Task: estimate the RPBE + dilute-defect thermodynamics result for a vacancy on the Al sublattice in Mo₃Al₈ [C2/m, monoclinic] (site of multiplicity 4 and symmetry m, lowest such form found, cell with β = 101°) (remark: the same calculation in r2SCAN missed its lab check on diffusion in compounds).
Answer: apparent defect formation energy at 300 °C, stoichiometric composition 1.92 eV, apparent defect formation energy at 300 °C, 0.2 at.% excess Al 2.43 eV and apparent defect formation energy at 300 °C, 0.2 at.% excess Mo 1.48 eV

Q: What does PBEsol + dilute-defect thermodynamics give for a vacancy on the Al sublattice in Al₃Cu₂ [P-3m1, trigonal] (site of multiplicity 1 and symmetry -3m.) (remark: the same calculation in r2SCAN missed its lab check on diffusion in compounds)?
A: The apparent defect formation energy at 300 °C, stoichiometric composition is 0.54 eV, the apparent defect formation energy at 300 °C, 0.2 at.% excess Al is 0.56 eV and the apparent defect formation energy at 300 °C, 0.2 at.% excess Cu is 0.52 eV.